First-principles data

According to DFT (PBEsol), Ru2Co4PtGe2Si2 (No. 156) has a density of states within about 0.4 eV of the Fermi level of 0.952 states/eV per atom, a spin polarisation near the Fermi level of -5.51 % and a largest spin moment on one atom of 1.130 μB.
According to DFT (r2SCAN), a neutral Ti vacancy (site 1 of 2) in Ti4HgPbC2 (P-6m2) (32-atom cell) has a density of states within about 0.4 eV of the Fermi level of 0.486 states/eV per atom.
According to revPBE, YIn3N4 (No. 221) has a density of states within about 0.4 eV of the Fermi level of 0.039 states/eV per atom.
At the WC level, ZrSnGeSiO8 (No. 6) (remark: doubtful: it includes the strain energy of another functional's geometry) shows an energy of mixing from Sn2GeSiO8 and Zr2GeSiO8 in the Pm structure of 2.498 meV/atom.
At the DFT (PBEsol) level, ferroelectric LiTaO3 (11-20) (5.1 Å film) shows an electron affinity of 2.48 eV.
At the PBE+D3(BJ) level, a neutral Si vacancy (site 5 of 7) in SnSi7C8 (Pm) (32-atom cell, from the pure elements) (remark: doubtful: it includes the strain energy of another functional's geometry) shows a formation energy of 6.55 eV.
According to BLYP, the neutral zinc vacancy (site 1 of 3) in MgZn3O4 (No. 156) (32-atom cell) (remark: doubtful: the moment doesn't fit the electron count, so bands are partly filled on this k-mesh) has a net spin moment of the cell of 1.749 μB and a largest spin moment on one atom of 0.348 μB.
At the DFT (PBEsol) level, In2H2Cl3F (No. 69) shows a formation energy of -0.85 eV per atom.
At the DFT (PBEsol) level, S substituting for Sb in MgZrSb2 (R-3m) (1 in 14) shows a density of states within about 0.4 eV of the Fermi level of 0.459 states/eV per atom.
At the WC level, ScInSi2O7 (No. 5) shows a formation energy of -2.83 eV per atom.
According to DFT (r2SCAN), the (010) surface of In3GaTe4 (P-1) (20.9 Å film) (remark: doubtful: it includes the strain energy of another functional's geometry) has a surface energy of 0.24 J/m².
According to DFT (r2SCAN), RuIrO4 (P-421m) has a lattice constant a of 4.493 Å and a lattice constant c of 6.294 Å.